crystal  space group  system  method  average distance between the defect N and its 3 neighbouring Si atoms in a supercell of 64 lattice sites sampled at a single k-point [angstrom]
diamond cubic Si  Fd-3m  Te on Si's site next to interstitial N, charge +1, Cs symmetry  HSE06 at r2SCAN's lattice  1.728